- ScMnRh2 (Fm-3m): r2SCAN interband contribution to ε_2 at 0.5 eV 26, interband contribution to ε_2 at 0.75 eV 26, interband contribution to ε_2 at 1 eV 30, interband contribution to ε_2 at 1.25 eV 32, interband contribution to ε_2 at 1.5 eV 32, interband contribution to ε_2 at 2 eV 21